Calculations on the (010) surface of YTe3 [Cmcm] with r2SCAN+D4 yield an E_vac − EF of 5.0 eV.
Calculations on the (11-22) surface of Zr5RuSb3 [P63/mcm] with PBEsol yield a surface formation energy of 1.4 J/m².